{"compound": "Zr", "space_group": "Fm-3m", "measured": "Zr (hexagonal, P63/mmc): resistivity 40 μΩ cm (273 K)", "method": "r2SCAN", "ρ(300 K) [μΩ-cm]": 34.9}
{"compound": "Mo2SiP", "space_group": "P-6m2", "method": "PBEsol", "ρ(300 K) [μΩ-cm]": 16.9}
{"compound": "phi-In2Ag", "system": "under biaxial strain of +1% in the (001) plane", "method": "PBEsol", "ρ(300 K) [μΩ-cm]": 10.6}
{"compound": "fluorite-type NiSi2", "system": "under uniaxial strain of -0.75% in the [001] direction", "measured": "unstrained NiSi2 (Fm-3m): resistivity 50 μΩ cm (approximate value, silicide formed at 750 C)", "method": "PBEsol", "ρ(300 K) [μΩ-cm]": 11.1}